{"compound": "Ac4O4Se3", "space_group": "Amm2", "method": "DFT-HSE06", "calculated bandgap energy [eV]": 2.29}
{"compound": "RuSe₂", "space_group": "Pnnm, No. 58", "method": "DFT-HSE06", "calculated bandgap energy [eV]": 1.38, "experiment": "RuSe2 (pyrite, Pa-3): optical gap 1.0 eV (polycrystal)"}
{"compound": "Cs₂NaPbP₂", "space_group": "Ibam, No. 72", "method": "DFT-HSE06", "calculated bandgap energy [eV]": 0.00}
{"compound": "SrNpTiO₆", "space_group": "P-31c, No. 163", "method": "DFT-HSE06", "calculated bandgap energy [eV]": 3.62}
{"compound": "SrCd₂Br₆", "space_group": "C2/m, No. 12", "method": "DFT-HSE06", "calculated bandgap energy [eV]": 3.91}
{"compound": "Ce(HCO₂)₃", "space_group": "R3m, No. 160", "method": "DFT-HSE06", "calculated bandgap energy [eV]": 4.33}
{"compound": "C4H10N4O2", "space_group": "P-1", "method": "DFT-HSE06", "calculated bandgap energy [eV]": 6.38}
{"compound": "Sr₂La₄Sb₃N₂", "space_group": "I4/mmm, No. 139", "method": "r²SCAN+rVV10", "calculated bandgap energy [eV]": 0.00}